substitutional In on an Hf site near the amorphous HfO2/amorphous InGa3Zn2O8 interface, 2.2 Å from interface 2 in a-HfO2, coordinated by 6 O by HISS (remark: one site in one model; shallow levels aren't counted) → stable defect charge at E_F − E_V = 0, with E_V that of a-InGa3Zn2O8 1 e, defect charge state with the Fermi level at the conduction band edge of amorphous InGa3Zn2O8 -1 e
initially bare Ru(10-10), after adsorbing 2.2 I per nm², reaction 1/2 I2(g) → I(surface), 0.92 nm² cell by r2SCAN+rVV10 (remark: this method missed its lab check; r2SCAN+rVV10's magnetism here may be an artefact) → integral reaction energy at this coverage, averaged from zero coverage -2.64 eV, coverage-averaged reaction energy, 1.1 nm⁻² → this coverage -2.69 eV
O-vacancy–2F complex near the interface of an orthorhombic Hf0.5Zr0.5O2(100) layer on amorphous Al2O3, in the amorphous Al2O3, 0.7 Å away from interface 1 by HSE06 hybrid DFT (remark: one site in one model; a lower structure may be missing; not checked against measurements) → energy released on binding 2 free F atoms at constant charge +2 5.93 eV, binding energy (positive if bound) relative to 2 free F atoms (Fermi level at the VBM of orthorhombic Hf0.5Zr0.5O2) 5.93 eV, binding energy (positive if bound) relative to 2 free F atoms (Fermi level at mid-gap of orthorhombic Hf0.5Zr0.5O2) 8.56 eV
an O vacancy near the interface of nitrided SiO2 on Si(110), 0.6 Å into the amorphous SiO2 from interface 1, at a site bonded to 2 Si by HSE06 hybrid DFT (remark: one site in one model) → total spin magnetisation in charge state 0 0.00 μB, shortest distance between Si atoms on opposite sides of the vacancy, charge state 0 2.44 angstrom
adsorbate-free Pd (111) facet, C atom (bonded to 2 H and 2 C; one of 2 alike) of intact adsorbed Ru(EtCp)2, at a coverage of 0.95/nm² by r2SCAN+rVV10 (remark: partly dissociated, with a bond stretched by over 18%) → shortest C–H bond length 1.10 angstrom, C-H bond length (max) 1.11 angstrom, shortest C–C bond length 1.51 angstrom, length of the longest carbon–carbon bond 1.52 angstrom, height z (z = 0 at the top heavy atom of the adsorbate-free surface) 2.9 angstrom
a-SiO2 with 4.1 surface OH sites per nm², band of the Si-O stretch of O bonded to Hf and Si (mixed with the bend of OH bonded to Si; 2 modes per cell) at the reacting site before the step O-H* + O-Hf(NEtMe)3* → (O)2Hf(NEtMe)2* + HNEtMe (earlier: Hf(NEtMe)4 binds at O-H and loses NEtMe as HNEtMe), supercell cross-section 1.5 nm² by r2SCAN+rVV10 (remark: not checked against measurements; one small patch, and a learned potential made the glass) → per-cell infrared absorption intensity for light polarized normal to the surface 260 km/mol
amorphous InGaZnO_x (In/Ga/Zn molar ratio 1/4/1), O atom (bonded to 2 Ga and 1 Zn; 2.79 Å from the defect) at interstitial H (charge +1; as a hydroxyl; nearest metals Ga at 2.4 Å, Zn at 2.5 Å, Ga at 3.1 Å, Ga at 3.2 Å and Ga at 3.3 Å) by LAK on r2SCAN geometries (remark: such values missed their lab check; a learned potential made the glass; includes a lasting rearrangement of the glass) → oxygen-17 quadrupolar coupling C_Q -5.07 MHz
rhombohedral indium gallium zinc oxide (R3m), Fe-on-In substitution (Fe(In)), modeled as ordered, net defect charge +1 e, 2S = 4, defects at 1 × 10²⁶ m⁻³, scattering by free carriers omitted by HSE06 (partly with r2SCAN force constants) + T-matrix and Boltzmann transport (remark: the same calculation in r2SCAN missed its lab check on dopants that give free carriers; the defect's scattering is probably a little low; leaves out scattering by the defect's spin or reorientation; the change in the bonds probably reaches beyond the atoms calculated; the real, disordered material conducts heat much less well) → phonon thermal conductivity normal to the c-axis at 300 K 23.6 W m-1 K-1, lattice thermal conductivity along the c axis at 300 K 15.8 W m-1 K-1
wurtzite aluminum nitride, Sc–Zr complex (Sc(Al)–Zr(Al)), charge -1, spin 1, about Cs symmetry, nucleus: Zr with 5 N at 2.09 to 2.71 Å, part of the defect and with the most spin by HSE06 hybrid DFT (remark: hardly checked against measurements for such a metal; much of the isotropic part may be the PAW potential's error; the isotropic part is numerically unsure by about 3 MHz; the orbital term is left out, and may be large; the isotropic part lacks core polarization) → a_iso(⁹¹Zr) 20.3 MHz
clean Cu(111) + 18.2 Cl/nm², recoil ejection of Cl from the surface, chlorine at the very top of the slab, attached through 2 Cl–Cu bonds, recoiling perpendicularly outward, 0 K, 0.66 nm² cell by r2SCAN+rVV10 on r2SCAN geometries (remark: the same calculation in r2SCAN missed its lab check on differences between elements' cohesive energies) → energy required to fully detach neutral Cl without re-optimisation of any atomic positions 3.96 eV
a-In-Zn-O (cation ratio In:Zn = 1:1), In atom (bonded to 5 O; 2.90 Å from the defect) at interstitial H (charge -1; as a hydroxyl; nearest metals In at 2.6 Å, Zn at 2.6 Å, In at 2.6 Å, In at 2.9 Å and Zn at 2.9 Å) by HSE06 on r2SCAN geometries (remark: such values missed their lab check, which had only other elements; a learned potential made the glass; metals trap two of the electrons, and in HSE06 such forms are almost never as stable as charge +1; includes a lasting rearrangement of the glass) → quadrupole coupling constant C_Q of ¹¹⁵In 389 MHz
amorphous In-Zn oxide (In:Zn = 1:5), O atom (bonded to 4 Zn at 1.92 to 1.99 Å), defect-free, quenched sample 4 by r2SCAN with semicore states (remark: such values missed their lab check; a learned potential made the glass) → oxygen-17 quadrupolar coupling C_Q 2.51 MHz
bare (110) surface of rutile SnO2, band of the antisymmetric Sn-O stretch of O bonded to Hf and three Sn (the lower in wavenumber of 2 such; one mode per cell) at the reacting site after the step HfCl4 → HfCl3* + Cl*, supercell cross-section 1.3 nm² by DFT (PBEsol) (remark: the product may have lower forms) → d_avg of the bonds involved in the stretching mode 2.126 angstrom
hydroxylated m-HfO2(-111) with 2.3 terminal and 2.3 bridging OH groups per nm², band of the O-H stretch of hydrogen-bonded OH bonded to two Hf (the lower in wavenumber of 2 such; one mode per cell) at the reacting site before the step O-H* + O-MoO2Cl* → (O)2MoO2* + HCl (earlier: MoO2Cl2 binds at O-H and loses Cl as HCl), supercell cross-section 1.3 nm² by rev-vdW-DF2 (remark: not checked against measurements; other bonds also changed, which the equation doesn't show) → per-cell infrared absorption intensity for light polarized normal to the surface 21 km/mol
splitting of chemisorbed HCO into adsorbed CH and an oxygen adatom on Al-terminated NiAl(100) by RPBE//rev-vdW-DF2 (remark: not checked against measurements) → Δ_rE for separately adsorbed species -1.12 eV
In(OH)2(H2O)–OGa(OH)2(H2O) molecule in water, prior to attack on the bond marked by the dash by B3LYP-D4/C-PCM → In–O distance to the leaving group 2.148 angstrom
elementary step Al(C2H5)3Cl* → Al(C2H5)2Cl* + C2H5* over Al/Cu-terminated η2-CuAl(001) with lattice axes ordered b < c < a by rev-vdW-DF2 (remark: this method missed its lab check) → forward barrier E_a,fwd, referenced to the adsorbed reactant 0.46 eV
a-In-Zn-O (cation ratio In:Zn = 1:2), O atom (bonded to 3 In and 1 Zn; to 3 In and 2 Zn without the defect; 2.13 Å from the defect) at interstitial H (charge -1; as a hydroxyl; nearest metals Zn at 2.4 Å, In at 2.5 Å, Zn at 2.6 Å, In at 2.7 Å and Zn at 2.7 Å) by r2SCAN meta-GGA (remark: such values missed their lab check; a learned potential made the glass; it may ionize in a larger cell; metals trap two of the electrons, and in HSE06 such forms are almost never as stable as charge +1; the sign means little, as η is near 1) → oxygen-17 quadrupolar coupling C_Q 2.03 MHz, EFG asymmetry parameter η 0.98
α-quartz germania (P3_121), vacancy–H complex (Va(O)–H(i)), charge -1, C2 symmetry, local vibrational mode: the 2nd highest of 4, a bend or wag of H across its bond to O by RPBE at r2SCAN's lattice (remark: the structure may be metastable in r2SCAN) → vibrational frequency in the harmonic approximation 1045 cm-1
the gas-phase dissociative electron attachment e⁻ + GaF3(OMe2) → GaF3⁻ + Me2O by CCSD(T)//ωB97X-D3(BJ) (remark: not checked against measurements) → 0 K thermochemical threshold energy -0.41 eV
CHCHC adsorbed on the Rh(100) surface by r2SCAN+rVV10//rev-vdW-DF2 (remark: the same calculation in rev-vdW-DF2 missed its lab check) → E_f (vs. CH4(g), H2(g)) 3.17 eV
cubic Al2Sc (Fd-3m), self-supporting film (orientation (100), thickness 1.07 nm), 11 atomic planes, top and bottom surfaces terminated by aluminum by PBEsol on rescaled r2SCAN geometries (remark: this method missed its lab check on elements' work functions) → electron work function 4.28 eV
a-In-Ga-O (cation ratio In:Ga = 3:1), In atom (with a share of the trapped electrons; neighbours O at 2.18, 2.23, 2.25, 2.26 and 2.34 Å; nearest metal In at 2.78 Å; 1.97 Å from the defect) at an O vacancy with one H 2.3 Å away (charge -1; as H on metal; the missing O was bonded to 3 In; the metals nearest to the vacant site are In at 1.3 Å, In at 2.0 Å, In at 2.5 Å, In at 3.7 Å and In at 3.8 Å) by r2SCAN ΔSCF (remark: not checked against measurements; a learned potential made the glass; the structure isn't a minimum in HSE06; it may ionize in a larger cell; metals trap two of the electrons, and in HSE06 such forms are almost never as stable as charge +1; without the cell's charged background, about 0.2 eV higher per unit of positive charge) → In 3d core-level shift (CLS) from the mean In binding energy in the pristine film -0.33 eV
4H-silicon carbide, pair made of a B-on-C substitution and a vanadium-on-Si substitution, 4H polytype, charge -1, spin 1/2, on the quasi-cubic site of C and the quasi-cubic site of Si, about Cs symmetry, nucleus: V with 3 C at 1.97 to 1.98 Å and 1 B at 2.00 Å, part of the defect and with the most spin by DD-PBE0 on HSE06 geometries (remark: not checked against measurements; a mean over unlike nuclei or directions; sensitive to the k-mesh) → ⁵¹V quadrupolar coupling constant -6.56 MHz